GGA-PBEsol predicts that the (010) P4 Sr3 surface (No. 43) (12.9 Å slab) has an ionization energy of 3.3 eV.